hexagonal LiH [P6_3/mmc], temperature: 600, bands: hse06, doping: 20 by Boltzmann transport at a constant relaxation time (r2SCAN's bands fitted to HSE06's, with spin-orbit coupling) => thermopower at 600 K for hole doping of 10²⁰ cm⁻³ within the constant scattering time approximation 204 μV K⁻¹, conductivity effective mass at a hole concentration of 10²⁰ cm⁻³ and 600 K 0.51 m0, p-type Nv*K* at 600 K and a carrier density of 10²⁰ cm⁻³ 3.0, p-type PF_max (600 K, τ = 10 fs) 25.1 μW/(cm K²), p-type PF_max (best axis, 600 K, τ = 10 fs) 64.0 μW/(cm K²), p-type PF_best/PF_worst at 600 K and the optimal doping for the best axis 11.4